Task: estimate the DFT (r2SCAN) result for rhombohedral BiAlO3 (at 300 K).
Answer: cubic forces at classical thermal displacements percent of harmonic 13, four phonon percent of heat carrying phonons scattering 15 and tunnelling percent of conductivity 12

Task: estimate the DFT (r2SCAN) result for lithium peroxide (Pnma, no. 62) (at 300 K).
Answer: cubic forces at classical thermal displacements percent of harmonic 27, four phonon percent of heat carrying phonons scattering 14 and tunnelling percent of conductivity 15

Task: estimate the DFT (r2SCAN) result for Mo2AlC (R3m, no. 160).
Answer: resistivity rise at 300 K 0.41 % per K, resistivity at 77 K 1.7 μΩ cm, resistivity of 8nm wire along best of three axes at 300 K 21 μΩ cm, current weighted mean free path at 300 K 7.0 nm, Drude lifetime at 300 K 11 fs and electronic thermal conductivity by Wiedemann Franz at 300 K 45 W/(m K)

Task: estimate the DFT (r2SCAN) result for Y2CuZnAs2O2 (P-4m2, no. 115).
Answer: vibrational free energy (50 K) 40 meV/atom, vibrational free energy (100 K) 37 meV/atom, vibrational free energy (200 K) 20 meV/atom, vibrational free energy (298 K) -7 meV/atom, vibrational free energy (600 K) -130 meV/atom and vibrational free energy (1000 K) -352 meV/atom